wurtzite aluminium nitride, Hf_{Al}–Hf_{Al}, charge -1, spin 1/2, about Cs symmetry, nucleus: Al with 4 N at 1.85 to 1.91 Å, 3.34 Å from the atom with the most spin, mean of 2 alike / r2SCAN on HSE06 geometries (remark: the sign means little, as η is near 1) / e²qQ/h of ²⁷Al: -3.06 MHz
amorphous 2:1:2 indium-gallium-zinc oxide, Ga atom (bonded to 5 O; 3.56 Å from the defect) at an O vacancy (charge +2; the missing O was bonded to 3 In and 1 Zn; nearest metals Zn at 2.0 Å, In at 2.2 Å, In at 2.6 Å, Zn at 2.8 Å and In at 3.2 Å) / LAK on r2SCAN geometries (remark: such values missed their lab check; a learned potential made the glass) / nuclear quadrupole coupling constant C_Q of ⁷¹Ga: -15.3 MHz
diamond (carbon), Ru_{C} defect, charge -1, spin 1/2, about C3v symmetry, nucleus: C with 4 C at 1.54 to 1.56 Å, 3.1 Å from the atom with the most spin, mean of 3 alike / PBEsol on HSE06 geometries / ¹³C Fermi contact term a: 9.77 MHz / anisotropic ¹³C HFC A_aniso (A∥ = A_iso + 2A_aniso): 0.45 MHz / Voronoi spin population of the atom: 0.004 electrons
monoclinic zirconium(IV) oxide, Mn_{Zr} defect, charge +2, spin 1/2, about C1 symmetry, nucleus: Mn with 6 O at 1.84 to 2.00 Å, part of the defect and with the most spin / PBEsol on HSE06 geometries (remark: the ground state is unsure; may be spin-contaminated) / Voronoi spin population of the atom: 2.551 electrons